First-principles data

Within DFT (PBEsol), LaHfNO₂ (space group Pmma) (remark: doubtful) is found to have a hole effective mass m_h* harmonically averaged over directions of 0.580 m0.
InGa₂AlO₆ (space group Cm) (-3% uniaxial strain along [100], other dimensions held) was studied in DFT (PBE), where its hole effective mass m_h* harmonically averaged over directions equals 2.696 m0, its strain-induced change in total energy equals 6.913 meV/atom and its tension-positive uniaxial stress equals -6.070 GPa.
SnGeO₄ (space group C2/m) (on the lattice of SnSiO4) was studied in r2SCAN meta-GGA (remark: doubtful), where its hole effective mass m_h* harmonically averaged over directions equals 3.040 m0.
Sc2InGaO6 (space group R3) (+0.5% biaxial strain in the (0001) plane) was studied in DFT-LDA (remark: doubtful), where its hole effective mass m_h* harmonically averaged over directions equals 2.574 m0.
Within DFT (PBEsol), Sr₂HfTiO₆ (space group I4/m) (remark: doubtful) is found to have a hole effective mass m_h* harmonically averaged over directions of 1.825 m0.
Within DFT (PBEsol), MgZnSe2 (space group R3m) is found to have a hole effective mass m_h* harmonically averaged over directions of 0.298 m0.
Mg₂CdZn₂Se₅ (space group Imm2) was studied in DFT (PBEsol), where its hole effective mass m_h* harmonically averaged over directions equals 0.367 m0, its Voigt–Reuss–Hill shear modulus equals 19.11 GPa, its Young's modulus E in the Hill approximation equals 51.34 GPa, its Hill-averaged Poisson ratio equals 0.343 and its aggregate compressional wave velocity V_P equals 4.185 km/s.
SrPbSn₂O₆ (space group Amm2) was studied in DFT (PBE) (remark: doubtful), where its hole effective mass m_h* harmonically averaged over directions equals 1.406 m0.
Li₂ZrSO₆ (space group R3) was studied in DFT (PBEsol) (remark: doubtful), where its hole effective mass m_h* harmonically averaged over directions equals 2.199 m0.
calcite-type GaBO₃ (-1.5% uniaxial strain along [1-100]) was studied in DFT-LDA (remark: doubtful), where its hole effective mass m_h* harmonically averaged over directions equals 1.348 m0.
W₃MoS₈ (space group Imm2) (+1.5% biaxial strain in the (010) plane) was studied in DFT-LDA, where its hole effective mass m_h* harmonically averaged over directions equals 0.590 m0.
Within DFT-LDA, Cd₂HfGeO₆ (space group R3) is found to have a hole effective mass m_h* harmonically averaged over directions of 1.230 m0.
NaLiTaNbO₆ (space group R3) (+0.75% biaxial strain in the (0001) plane) was studied in DFT (PBEsol), where its hole effective mass m_h* harmonically averaged over directions equals 2.401 m0, its strain-induced change in total energy equals 0.645 meV/atom and its mean biaxial stress (tension positive) equals 1.559 GPa.
Within DFT-LDA, ZnSiO₃ (space group Ibam) is found to have a hole effective mass m_h* harmonically averaged over directions of 1.628 m0.
Within r2SCAN meta-GGA, defect chalcopyrite ZnGa₂S₄ (space group I4̄) is found to have a hole effective mass m_h* harmonically averaged over directions of 0.490 m0.
Within DFT (PBEsol), Mg7PbSe6Te2 (space group Amm2) is found to have a hole effective mass m_h* harmonically averaged over directions of 2.208 m0.
Within GFN1-xTB (tight binding), HfSi₃C₄ (space group P3m1) (remark: doubtful) is found to have a hole effective mass m_h* harmonically averaged over directions of 1.683 m0.
CuAu-ordered Ga₂PAs (-1.6% biaxial strain in the (001) plane) was studied in PBE+D3, where its hole effective mass m_h* harmonically averaged over directions equals 0.133 m0, its strain-induced change in total energy equals 5.157 meV/atom and its mean biaxial stress (tension positive) equals -2.081 GPa.
MoCrO₆ (space group Amm2) (+3.6% biaxial strain in the (001) plane, other dimensions held) was studied in r2SCAN meta-GGA, where its hole effective mass m_h* harmonically averaged over directions equals 1.670 m0.
Al₃GaO₆ (space group Cm) (-1.5% biaxial strain in the (010) plane) was studied in r2SCAN meta-GGA (remark: doubtful), where its hole effective mass m_h* harmonically averaged over directions equals 3.942 m0.
A two-dimensional crystal of Mg₂SiSe₆S was studied in GLLB-SC, where its hole effective mass m_h* harmonically averaged over directions equals 0.564 m0.
Li2NbBiO6 (space group R3) (+1.5% biaxial strain in the (0001) plane) was studied in optB88-vdW (remark: doubtful), where its hole effective mass m_h* harmonically averaged over directions equals 2.620 m0.
YLuSi₂O₇ (space group C2/m) (-1% biaxial strain in the (100) plane) was studied in r2SCAN meta-GGA, where its hole effective mass m_h* harmonically averaged over directions equals 2.800 m0, its strain-induced change in total energy equals 2.033 meV/atom and its mean biaxial stress (tension positive) equals -2.250 GPa.
In₃GaS₄ (space group P3m1) was studied in PBEsol+D3, where its hole effective mass m_h* harmonically averaged over directions equals 0.254 m0.